Simulation summary

* C1 In1 N1 Si1 (P3m1): MACE-MPA-0+D3(BJ) (machine-learned potential) compression modulus 168 GPa
* Au11 Pt1 Sr1 (P-1), Pd<sub>Au</sub> defect (next to 11 Au, 1 Pt and 1 Sr), 1 out of 22: DFT (PBEsol) N(E) within ~0.4 eV of E<sub>F</sub> 0.319 states/eV per atom
* rhombohedral LiNbO<sub>3</sub> (R3c), Pd<sub>Nb</sub> defect, 1 out of 8: PBEsol+U calculated widest DOS gap near the Fermi level E<sub>F</sub> 1.296 eV, calculated HOMO-LUMO energy gap ΔE<sub>HL</sub> 0.000 eV [experiment: undoped LiNbO3 (R3c): optical gap = 3.68 eV (direct, stoichiometric composition)]
* Zr4TiC5 (R-3m), neutral Ti-on-Zr antisite (site 1 of 2), 30-atom cell: HSE06 hybrid DFT N(E) within ~0.4 eV of E<sub>F</sub> 0.111 states/eV per atom
* Pt1 Si2 Zr2 (P4/mbm), Cu<sub>Pt</sub> defect, 1 out of 6: r2SCAN meta-GGA substitution energy E<sub>sub</sub> 1.99 eV
* Si1 Te1 Zr1 (P4/nmm), two-dimensional structure, thickness 1 layer: r2SCAN+D3(BJ) cleavage energy E<sub>cl</sub> 0.51 J/m²
* (11-20)-oriented Cd2 Cs1 K1 P2 surface (P-3m1), 8.8 Å thin film: HSE06 hybrid DFT electron affinity (EA) 2.23 eV
* Cd1 Ga5 In2 S2 Se6 (Cm), intermediate pair configuration: vdW-DF-cx (remark: doubtful: it includes the strain energy of another functional's geometry) energy of the pair relative to the two isolated defects 0.193 eV
* Ti2Pd5 (C2/c), (001) surface, 3.5 Å film: r2SCAN meta-GGA avg. NN distance r<sub>NN</sub> 2.368 angstrom, geometric slab thickness excluding atomic radii 2.870 angstrom, min. internuclear distance 2.276 angstrom
* (100)-oriented Cu1 La1 Pd1 Sn2 surface (P4/nmm), 9.0 Å thin film: rev-vdW-DF2 N(E) within ~0.2 eV of E<sub>F</sub> 0.640 states/eV per atom
* Co1 Ni1 Ru1 V1 (Pmmm): DFT-LDA N(E) within ~0.4 eV of E<sub>F</sub> 1.050 states/eV per atom, degree of spin polarisation around E<sub>F</sub> -3.51 %, largest single-site spin moment (m<sub>max</sub>) 0.522 μB
* Ni4 Pd4 Rh1 (I4/mmm): r2SCAN meta-GGA elastic stiffness constant C<sub>13</sub> 166.7 GPa, elastic stiffness constant C<sub>33</sub> 248.9 GPa, elastic stiffness constant C<sub>44</sub> 111.9 GPa, largest single-site spin moment (m<sub>max</sub>) 1.109 μB, Poisson's ratio ν<sub>H</sub> in the Hill approximation 0.333, longitudinal sound velocity v<sub>l</sub> (polycrystalline) 5.232 km s⁻¹
* Mg1 Ni2 O5 (C222<sub>1</sub>), neutral Vac<sub>O</sub> defect (next to 2 Mg and 2 Ni), 32-atom host supercell: r2SCAN+rVV10 net μ<sub>spin</sub> per cell 0.000 μB, largest single-site spin moment (m<sub>max</sub>) 1.618 μB
* Co1 Rh5 Sc4 Sn4 (Pm): r2SCAN meta-GGA formation energy from the elements -0.87 eV per atom
* La3 Ni8 Y1 (Cm), neutral Vac<sub>La</sub> defect (next to 1 La, 12 Ni and 3 Y), 36-atom host supercell: DFT (PBEsol) N(E) within ~0.4 eV of E<sub>F</sub> 0.691 states/eV per atom
* C1 Ca1 N1 Ni1 (P4/nmm): DFT (PBEsol) compression modulus 158 GPa
* (010)-oriented Ag5 Bi1 Pd6 surface (Cmmm), 12.5 Å thin film: HSE06 hybrid DFT calculated band gap 0.00 eV
* Ag1 Ga1 Hg2 Se4 (I-42m), neutral Vac<sub>Hg</sub> defect, 32-atom host supercell: r2SCAN meta-GGA average outward displacement of the defect's nearest neighbors -0.262 angstrom, largest host-atom relaxation distance 0.416 angstrom
* Au1 Rh1 Zr1 (I4mm): PET-OMAD-S (machine-learned potential) min. optical phonon freq. at Γ (imag. as negative) 112.0 cm⁻¹
* (11-20)-oriented As1 Hf4 P2 Sb1 surface (P-6m2), 7.4 Å thin film: rev-vdW-DF2 N(E) within ~0.2 eV of E<sub>F</sub> 0.601 states/eV per atom
* BaS3 (Aea2), (100) surface, 13.7 Å film: HSE06 hybrid DFT electron affinity (EA) 2.68 eV
* famatinite Cu3SbS4 (I-42m), Ge substituting for S, 1 in 16: DFT (PBEsol) N(E) within ~0.4 eV of E<sub>F</sub> 0.359 states/eV per atom
* In2 Ir1 (I4/mcm): DFT (PBEsol) formation energy from the elements -0.15 eV per atom
* Cu3 In2 Pd4 (C2/m): r2SCAN meta-GGA min. internuclear distance 2.492 angstrom
* C2 K2 Mg1 O6 (R-3m), B<sub>C</sub> defect, 1 out of 8: DSH calculated widest DOS gap near the Fermi level E<sub>F</sub> 5.386 eV, calculated HOMO-LUMO energy gap ΔE<sub>HL</sub> 4.091 eV, net μ<sub>spin</sub> per cell 1 μB, largest single-site spin moment (m<sub>max</sub>) 0.282 μB
* La2 S1 Te2 (Cmc2<sub>1</sub>), Bi<sub>Te</sub> defect (10-fold site), 1 out of 12: DFT (PBEsol) net μ<sub>spin</sub> per cell 1 μB, largest single-site spin moment (m<sub>max</sub>) 0.346 μB
* Au5Ag2Cu (C2/m), neutral Au vacancy (next to 8 Au and 4 Cu), 32-atom cell: DFT (PBEsol) N(E) within ~0.4 eV of E<sub>F</sub> 0.284 states/eV per atom
* Br6 Li2 Pt1 (P-31m), two-dimensional structure, 3 ML: HSE12s calculated lowest direct bandgap 3.037 eV
* Co3PdN (Pm-3m), Cu substituting for Pd, 1 in 8: DFT (PBEsol) substitution energy E<sub>sub</sub> 0.11 eV
* Cd1 Hg2 Se3 (Cc): MACE-MPA-0+D3(BJ) (machine-learned potential) modulus of rigidity (Hill average) 10.50 GPa, Young's modulus E in the Hill approximation 29.15 GPa, Poisson's ratio ν<sub>H</sub> in the Hill approximation 0.388, longitudinal sound velocity v<sub>l</sub> (polycrystalline) 2.855 km s⁻¹, transverse acoustic velocity v<sub>T</sub> in polycrystalline form 1.220 km s⁻¹, Debye temperature (elastic) 132.9 K
* Al1 Bi1 O6 Ru2 (R3), Ge<sub>Al</sub> defect, 1 out of 4: MACE-MPA-0 (machine-learned potential) substitution energy E<sub>sub</sub> 3.58 eV
* NbRu5Al4 (P4/mmm), (110) surface, 8.6 Å film: MGGAC electron work function 4.73 eV